TaNbO5 (space group Pm), +2.4% biaxial strain in the (010) plane by DFT-PBE → E(ε) − E(0) 20.13 meV atom⁻¹, mean in-plane stress (negative in compression) 8.517 GPa
LiPbAlBi2 (space group Pmmm, No. 47), (001) plane strained biaxially by +2.4% by DFT (LDA) → E(ε) − E(0) 3.090 meV atom⁻¹, mean in-plane stress (negative in compression) 0.544 GPa
CoPd (space group Pmmn, No. 59), (010) plane strained biaxially by +0.75% by MEAM (force field) (remark: doubtful: it relaxed to a cell whose proportions differ from the given one's by over 8%) → E(ε) − E(0) 2.282 meV atom⁻¹, mean in-plane stress (negative in compression) 3.695 GPa
Zn2SSe (space group P3m1), -3.6% biaxial strain in the (0001) plane by MACE-MPA-0 (machine-learned potential) → E(ε) − E(0) 24.96 meV atom⁻¹, mean in-plane stress (negative in compression) -5.308 GPa